First-principles data

| compound | system | functional | remark | result |
|---|---|---|---|---|
| (110) face of bcc tungsten carrying 7.9 C atoms/nm² annealed from a random as-deposited configuration | arithmetic mean, n = 2 samples, simulation cell 114 Å² in area | LAK + Boltzmann transport | the same calculation in r2SCAN missed its lab check | diffuseness 1 - p of electron scattering (share of drift momentum lost, 0 if specular) 0.671; added resistivity times thickness per surface of a thick film (averaged over current directions) 10.94 μΩ cm nm; added resistivity times thickness per surface of a thick film (current along [001]) 14.65 μΩ cm nm; added resistivity times thickness per surface of a thick film (current along [1-10]) 7.22 μΩ cm nm |
| low-density a-InGaZnO<sub>4</sub> (ρ = 5.53 g/cm³) | hydroxyl's O at interstitial H (charge +1) | r²SCAN | such values missed their lab check; a learned potential made the glass; some sites aren't minima in HSE06; some sites include a lasting rearrangement of the glass | size of the quadrupole coupling C_Q of ¹⁷O (mean over the 5 sites where it's bonded to 2 In and 1 Zn) 5.20 MHz; size of the quadrupole coupling C_Q of ¹⁷O (mean over the 3 sites where it's bonded to 3 In) 5.46 MHz; size of the quadrupole coupling C_Q of ¹⁷O (mean over the 4 sites where it's bonded to 1 In and 1 Ga) 6.64 MHz; size of the quadrupole coupling C_Q of ¹⁷O (mean over the 3 sites where it's bonded to 1 In, 1 Ga and 1 Zn) 5.44 MHz |